Simulation summary

## *Al(CH₃)₂F → *Al(CH₃)₂ + *F on Ni₂Al₃(101̄1) (Al-terminated)
RPBE//rev-vdW-DF2 results
E_TS − E_IS, with the adsorbed reactant as initial state: 0.49 eV
apparent activation barrier, referenced to the gas-phase reactant: -0.62 eV

## elementary step CH₂C(O)CHCC* → CHC(O)CHCC* + H* at the Al/Ru-terminated (110) surface of RuAl
harmonic transition-state theory on optB88-vdW//rev-vdW-DF2 results
remark: the same calculation in rev-vdW-DF2 missed its lab check on barriers
log10 k_fwd (s⁻¹) at 200 °C: 5.1
log10 k_fwd (s⁻¹) at 300 °C: 6.5
log10 k_fwd (s⁻¹) at 400 °C: 7.5
log10 of the reverse rate coefficient in s⁻¹ per surface site at 300 °C, for unit coverages of the reacting species: 7.0